| crystal | symmetry | functional | heat of formation [eV per atom] |
|---|---|---|---|
| CsTl2InCl6 | R3 | PET-OMat-S (machine-learned potential) | -1.45 |